Task: estimate the vdW-DF3-opt1 result for indium substituting for mercury (In_Hg) (site 1 of 2) in tetragonal ordered Mg0.25Hg0.75Se [#121] (site fraction 1/12).
Answer: substitution energy -0.5 eV

Task: estimate the hybrid DFT (HSE06) result for the (0 1 0) face of monoclinic NbVO4 [#15] (t_film = 10.0 Å).
Answer: ionization energy 6.6 eV

Task: estimate the DFT (PBEsol) result for gold substituting for copper (Au_Cu) in tetragonal ZrCuP2 [#129] (site fraction 1/8).
Answer: density of states within about 0.4 eV of the Fermi level 0.294 states/eV per atom

Task: estimate the hybrid DFT (HSE06) result for the (10-11) surface of hexagonal ZrO [P-62m] (7.8 Å film).
Answer: calculated band gap 0.0 eV

Q: What does optB88-vdW give for a (10-10)-oriented slab of Al4Fe3Mn2 (thickness: approx. 14 Å, indexing: ordered cell)?
A: The work function is 4.1 eV.

Q: What does DFT-LDA give for cubic GaCuZr [#216]?
A: The density of states within about 0.2 eV of the Fermi level is 0.079 states/eV per atom.

Task: estimate the mBEEF result for a (110)-oriented slab of Sn4Zn2Sr3 (thickness: approx. 9 Å, indexing: ordered cell).
Answer: density of states within about 0.2 eV of the Fermi level 0.485 states/eV per atom

Task: estimate the hybrid DFT (HSE06) result for triclinic ordered KSbS0.5Te0.5Se [#1].
Answer: formation energy -0.7 eV per atom

Q: What does DFT (PBEsol) give for trigonal VHf2N3 [#164] (remark: doubtful)?
A: The bulk modulus is 287 GPa.

Q: What does HISS give for zirconium substituting for titanium (Zr_Ti) in trigonal TaTiN [#156] (16.7% Zr doping)?
A: The density of states within about 0.4 eV of the Fermi level is 0.232 states/eV per atom.

Task: estimate the DFT (PBEsol) result for the (0 0 1) face of beta-Mn-type Al2Mo3C (t_film = 6.8 Å).
Answer: density of states within about 0.2 eV of the Fermi level 0.687 states/eV per atom

Task: estimate the DFT (PBEsol) result for tetragonal Al2Rh2Sr [#129].
Answer: volume 19 Å³ per atom

Q: What does hybrid DFT (HSE06) give for tetragonal VNbTa2O10 [#115]?
A: The calculated band gap is 3.6 eV.

Q: What does DFT (r2SCAN) give for a neutral oxygen monovacancy (V_O) (site 1 of 4) in monoclinic MgO8Cl2 [#14] (44-atom supercell, elemental reference states)?
A: The formation energy is 0.8 eV.

Task: estimate the hybrid DFT (HSE06) result for tetragonal CrNa2KO4 [#121].
Answer: magnetic moment 0.1 μB per atom

Q: What does hybrid DFT (HSE06) give for the (1 0 0) face of monoclinic Ir3Se2Te4 [#12] (t_film = 9.7 Å)?
A: The work function is 5.0 eV.